DFT results

With PET-MAD-S 1.6 (machine-learned potential), we obtain for TaWSi4 (Cmmm) (-0.75% strain applied along the [001] axis) a cell volume per atom of 14 Å³ per atom. With GGA-PBE, we obtain for ordered Ge2.5Si0.5N4 (Pm) (strained +3.6% in shear between [010] and [001]) an avg. NN distance rNN of 1.818 Å, a minimum distance from Si to its nearest neighbors of 1.748 Å and a maximum first-shell Si–neighbour separation r_max of 1.799 Å. Calculations on a nanosheet of ReTeSe with r²SCAN yield a mean density of states in a window of roughly ±0.2 eV centred on EF of 0.763 states/eV per atom and an average in-plane Young's modulus of the sheet of 88.30 N/m. With GGA-PBE, we obtain for KScTi2O6 (Fm-3m) an arithmetic mean of the Voigt and Reuss shear moduli of 97.34 GPa, a Young's modulus (Voigt–Reuss–Hill average) of 247.1 GPa, a second-order elastic constant C11 of 333.8 GPa, a second-order elastic constant C12 of 100.6 GPa and a second-order elastic constant C44 of 86.26 GPa. With PBE+U, we obtain for Rb6V2O7 (P21/c) a net magnetization of 0.0 μB per atom. With PET-OMat-S (machine-learned potential), we obtain for Pd3Ga2Sb2 (C2/m) a minimum optical phonon frequency ω_min at the Γ point (imaginary modes negative) of 53.87 cm⁻¹. Calculations on 2H-ScCuO2 ((0001) plane strained biaxially by +0.8%) with HSE (remark: doubtful: the step to a band edge, which was taken from another method's bands, may not hold here) yield a calculated electronic band gap of 3.8 eV. When unstrained ScCuO2 (phase not stated) is measured, the optical gap is 3.3 eV. Calculations on ordered OsGe0.25Si0.75 (R3) with PET-OMat-S (machine-learned potential) yield a B0 of 199 GPa.